Calculated properties

## Ag [Fm3̄m], (111) cleavage with Cu replacing Ag atoms at the fracture plane, Cu areal density 3.42 nm⁻², i.e. 1 per 4 in-plane primitive cells, uncharged cell, interlayer spacing 2.37 Å at the cut
PBEsol on rescaled r2SCAN geometries results
remark: not checked against measurements
change in the work of rigid separation from the pure host value, per copper atom: 0.21 eV
ideal cleavage strength (rigid separation, estimated at the opening where the r2SCAN stress peaks): 15.2 GPa
relative change in peak traction compared with the pure crystal, estimated at the r2SCAN peak opening: 6.1 %